{"compound": "amorphous indium gallium zinc oxide with an atomic ratio of In:Ga:Zn = 1:3:6", "system": "Zn atom (bonded to 5 O; 3.83 Å from the defect) at an O vacancy holding one H (charge +1; as H on metal; the missing O was bonded to 2 Ga and 2 Zn; nearest metals Ga at 1.9 Å, Zn at 2.1 Å, Zn at 2.5 Å, Ga at 3.0 Å and Zn at 3.1 Å)", "method": "DFT (r2SCAN)", "remark": "not checked against measurements; a learned potential made the glass; without the cell's charged background, about 0.2 eV higher per unit of positive charge; with the core hole its sign may differ", "initial-state Zn 1s binding-energy shift (relative to its element's mean in the defect-free film) [eV]": -0.58, "initial-state Zn 1s binding-energy shift (relative to the same atom without the defect) [eV]": -0.02}
{"compound": "amorphous gallium-zinc oxide (2:1 Ga:Zn)", "system": "Zn atom (bonded to 5 O at 1.91 to 2.49 Å), melt-quench model no. 2, without defects", "method": "DFT (r2SCAN)", "remark": "such values missed their lab check; a learned potential made the glass", "quadrupole coupling C_Q of ⁶⁷Zn [MHz]": -28.1, "field-gradient asymmetry η": 0.52}
{"compound": "gaseous BCl2(NHMe)", "system": "name: dichloro(methylamino)borane", "method": "PBE0-D3(BJ)//ωB97X-D3(BJ)", "remark": "not checked against measurements; the ion is at best metastable", "anion vertical detachment energy [eV]": 0.77}
{"compound": "Si-Cl bond cleavage in Si(SiH₃)₃-Cl (cluster model of halogen-etched Si) by aqueous OH⁻", "system": "microsolvated by 3 additional H2O, c(etchant) = 1 mol/L, direct path without an adduct", "method": "B3LYP-D4/C-PCM", "remark": "this method missed its lab check; rough, as its top isn't a saddle", "Gibbs energy rise at 25 °C (between the two points that set ωB97M-V's barrier) [kJ/mol]": 47.4}
{"compound": "H interstitial in 5:1:6 (In:Ga:Zn) amorphous In-Ga-Zn oxide", "method": "DD-PBE0", "remark": "a learned potential made the glass; the activation energy is too high, to judge by measurements", "standard deviation over samples of the long-range migration barrier from the deepest site (charge +1) [eV]": 0.08}
{"compound": "zinc- and silicon-codoped wurtzite GaN, with 8.33% and 8.33% of cation sites occupied, respectively", "system": "(0001) thin film under +2% biaxial strain, one quasirandom Ga₄₀Zn₄Si₄N₄₈ supercell", "method": "HSE06 on r2SCAN+rVV10 geometries", "remark": "this method missed its lab check", "theoretical band gap (counting any defect levels) [eV]": 2.81}
{"compound": "amorphous HfO₂ with 6.7 OH/nm²", "system": "reaction O-H* + HfCp2Me2 → O-Hf(C5H5)2Me* + CH4 (HfCp2Me2 = bis(cyclopentadienyl)dimethylhafnium) at a full inhibitor layer of bis(dimethylamino)dimethylsilane (bound by SiMe2(NMe2)2 + H* → SiC4H12N* + C2H7N; 1.7 per nm²), 1.19 nm² slab cell, gas phase at 10 Pa", "method": "transition-state theory on optB88-vdW//r2SCAN+rVV10", "remark": "not checked against measurements; one patch of a glass that a learned potential made; with estimated vibrations", "Arrhenius activation energy of the reaction from the adsorbed state (250 °C) [eV]": 1.96, "log10 of the rate constant of the reaction from the adsorbed state in s⁻¹ (250 °C)": -7.6, "log10 of the reverse rate constant in s⁻¹ (250 °C)": -8.7, "log10 of the reaction probability per collision (250 °C)": -18.6}
{"compound": "otherwise clean silicon (001)-(2×1) surface", "system": "reaction SiCl2* → SiCl* + Cl* (decomposition of an adsorbed fragment; the group's Cl moves to a surface Si atom that is two bonds from its site) bridging the two atoms of one dimer (Si and Si), 2.36 nm² slab cell", "method": "transition-state theory on RPBE//r2SCAN+rVV10", "remark": "r2SCAN+rVV10 missed its lab check on barriers; a state with two lone dangling bonds may have a lower, spin-polarized form", "log10 of the rate constant of crossing the barrier in s⁻¹ (400 °C)": 7.9, "log10 of the rate constant of crossing the barrier in s⁻¹ (600 °C)": 9.0, "log10 of the rate constant of crossing the barrier in s⁻¹ (800 °C)": 9.7, "log10 of the rate constant of crossing the barrier in s⁻¹ (1000 °C)": 10.1}
{"compound": "β-Si3N4(0001) with 6.0 NH2 and 6.0 NH per nm²", "system": "band of the scissor of CH2 bonded to C and Si (one mode per cell) at the reacting site after the step N-H* + Si(nPr)Cl3 → N-Si(nPr)Cl2* + HCl, 1.5 nm² cell", "method": "r2SCAN+rVV10", "remark": "such values missed their lab check in r2SCAN+rVV10; the product may have lower forms", "harmonic wavenumber [cm-1]": 1423, "harmonic wavenumber with D in place of H [cm-1]": 1050}
{"compound": "wurtzite GaN", "system": "substitutional arsenic impurity at the nitrogen site complexed with a gallium-site vacancy, M_tot = 1 μ_B at q = 0, M_tot = 0 μ_B at q = -1", "method": "DFT (r2SCAN)", "remark": "the same atoms are lower as another defect; it has rearranged away from the named sites; one charge is never the lowest (negative U)", "mass-weighted displacement ΔQ between the charge states (0/-1) [amu^½ Å]": 10.73, "largest displacement of an atom between the charge states (0/-1) [Å]": 0.98}
{"compound": "amorphous In-Ga-Zn oxide (In:Ga:Zn = 10:1:1)", "system": "O atom (bonded to 4 In; 2.76 Å from the defect) at an O vacancy holding two H (charge 0; as two H on metals; the missing O was bonded to 4 In; nearest metals In at 2.1 Å, In at 2.2 Å, In at 2.3 Å, In at 2.3 Å and In at 3.4 Å)", "method": "HSE06 on r2SCAN geometries", "remark": "such values missed their lab check; a learned potential made the glass", "quadrupole coupling C_Q of ¹⁷O [MHz]": 1.98}
{"compound": "aqueous Si–N bond cleavage in Si(NHSiH₃)(NH₂)₂-NH₂ (Si3N4 cluster model) by H2O with the assistance of H₃PO₄", "system": "3 added explicit waters, c(etchant) = 1 mol/L, along the associative path", "method": "LC-ωPBE-D3(BJ)/SMD//B3LYP-D4", "remark": "this method missed its lab check", "Gibbs energy of the reactant complex relative to the separated reactants (25 °C) [kJ/mol]": -17.7, "Gibbs energy of the first transition state relative to the separated reactants (Si-O forms, 25 °C) [kJ/mol]": 6.5, "Gibbs energy of the first intermediate relative to the separated reactants (adduct, 25 °C) [kJ/mol]": -24.0, "Gibbs energy of the second intermediate relative to the separated reactants (adduct, 25 °C) [kJ/mol]": -68.3, "Gibbs energy of the third transition state relative to the separated reactants (Si-N breaks, 25 °C) [kJ/mol]": -34.8, "Gibbs energy of the product complex relative to the separated reactants (25 °C) [kJ/mol]": -75.7}
{"compound": "α-quartz SiO₂", "space_group": "No. 154", "system": "substitutional nitrogen impurity at the oxygen site complexed with the fluorine interstitial, charge +1, spin 1/2, about C1 symmetry, nucleus: O with 2 Si at 1.58 to 1.64 Å, 2.63 Å from the atom with the most spin", "method": "hybrid DFT (HSE06)", "net p spin on the atom (in its PAW sphere) [electrons]": 0.018}
{"compound": "the gas-phase ligand exchange SiH2Cl2 + Zn(C2H5)2 → SiH2ClCH2CH3 + Zn(C2H5)Cl", "method": "ωB97X-D3(BJ)", "Si-Cl distance (reacting bond in the first reactant) [Å]": 2.04, "Si-Cl Mayer bond order (reacting bond in the first reactant)": 1.18, "Hirshfeld charge on the Si in the first reactant [e]": 0.35, "Zn-C distance (reacting bond in the second reactant) [Å]": 1.96, "Zn-C Mayer bond order (reacting bond in the second reactant)": 0.97, "Hirshfeld charge on the Zn in the second reactant [e]": 0.48}
{"compound": "SiO2 on Si0.75Ge0.25(001) strained to Si", "system": "Si dangling bond (backed by two Si and one Ge, a model of the Pb1 centre) near the interface, 1.0 Å into the Si0.75Ge0.25 from interface 1", "method": "hybrid DFT (HSE06)", "remark": "one site in one model; this method failed its lab check on Si and SiC", "transition level above valence band of Si0.75Ge0.25 (0/-1) [eV]": 0.79}
{"compound": "a free-standing (011) film of 8 cation layers cut from polar orthorhombic (Pca21) ZrO2", "system": "polar axis c, 1×2 cell, with 3 × (F⁻ added on the positive face and O replaced by F on the negative face) per 76 Å² cell", "method": "r2SCAN+rVV10", "remark": "not checked against measurements; it may have no barrier to the lower form; only metastable", "effective coordination number in cation layer 7 (counted from the polarization's positive face)": 6.5, "effective coordination number in cation layer 8 (counted from the polarization's positive face)": 5.3}
{"compound": "gaseous AlF(NH2)", "system": "name: amidofluoroaluminium", "method": "binary-encounter-Bethe (BEB) theory on Hartree-Fock orbitals with an ωB97M-V threshold", "remark": "not checked against measurements", "peak total electron-impact ionization cross section [Å²]": 6.18, "electron energy at the peak of the ionization cross section [eV]": 78}
{"compound": "the reaction Mo((CH3)3CN)* + O* → Mo(CH3C(CH2)(CH3)N)* + OH* on Mo(321)", "method": "harmonic transition-state theory on optB88-vdW//rev-vdW-DF2", "remark": "the same calculation in rev-vdW-DF2 missed its lab check on barriers", "log10 of the forward rate constant in s⁻¹ (200 °C, per site at unit coverages)": -5.3, "log10 of the forward rate constant in s⁻¹ (300 °C, per site at unit coverages)": -2.3, "log10 of the forward rate constant in s⁻¹ (400 °C, per site at unit coverages)": -0.1, "log10 of the backward rate constant in s⁻¹ (300 °C, per site at unit coverages)": 1.5}
{"compound": "reactant complex of the gas-phase abstraction Ir(EtCp)(cod) + CH3 → Ir(cyclo[C(CHCH3)CHCHCHCH])(cod) + CH4", "system": "doublet; cod: 1,5-cyclooctadiene", "method": "r2SCAN-D4//ωB97X-D3(BJ)", "remark": "not checked against measurements", "enthalpy at 298 K relative to the separated reactants [kJ/mol]": -2.6}
{"compound": "amorphous indium gallium zinc oxide with an atomic ratio of In:Ga:Zn = 4:1:1", "system": "O atom (bonded to 4 In; 2.84 Å from the defect) at interstitial H (charge -1; as H on metal; nearest metals In at 1.9 Å, In at 2.1 Å, In at 2.9 Å, In at 3.0 Å and Zn at 3.4 Å)", "method": "LAK on r2SCAN geometries", "remark": "such values missed their lab check; a learned potential made the glass; usually not the lowest form at this charge", "quadrupole coupling C_Q of ¹⁷O [MHz]": -0.82}
{"compound": "Te1 Zn1", "space_group": "No. 216", "system": "1/2[11̄0](111) slip, shuffle plane, n-type with a carrier density of 2×10²⁰ cm⁻³", "method": "LDA on r2SCAN geometries", "remark": "not checked against measurements", "unstable stacking fault energy (also relaxed sideways) [mJ/m²]": 615}
{"compound": "bare (0001) face of ruthenium", "system": "reaction Ta(NMe2)5 → C10H29N5Ta* + H* (by C-H scission; Ta(NMe2)5 = pentakis(dimethylamido)tantalum) at a full inhibitor layer of aniline (bound by aniline → C6H6N* + ½ H2; 1.9 per nm²), lateral cell area: 1.57 nm²", "method": "r2SCAN+rVV10", "remark": "not checked against measurements", "transition-state energy (relative to the separated reactants) [eV]": -0.38, "activation barrier (from the adsorbed state) [eV]": 0.77, "shift of the transition-state energy by the inhibitor (inhibited less uninhibited surface, each at its best site) [eV]": 1.77}
{"compound": "(2×1)-reconstructed Si₀.₅Ge₀.₅(100) with each dimer atom capped by a single H", "system": "N atom (in C6H18N3Zr; bonded to 2 C and Zr; one of 3 alike) of the adsorbed product of the step Si-H* + Zr(NMe2)4 → Si-Zr(NMe2)3* + HNMe2, adsorbate coverage of 0.82 per nm²", "method": "r2SCAN+rVV10", "remark": "one random arrangement of the alloy; the product may have lower forms", "shortest bond length N-C [Å]": 1.44, "longest bond length N-C [Å]": 1.45, "bond length N-Zr [Å]": 2.02, "height above the adsorbate-free surface's top heavy atom [Å]": 3.1}
{"compound": "gas-phase oxidative addition Rh(C2H4)2(acac) + SiH4 → RhH(C2H4)2(SiH3)(acac)", "system": "acac: acetylacetonate", "method": "PW6B95-D3(BJ)//ωB97X-D3(BJ)", "remark": "the same calculation in ωB97M-V missed its lab check on activation energies", "activation enthalpy at 298 K (from separated reactants, singlet path) [kJ/mol]": 27.6}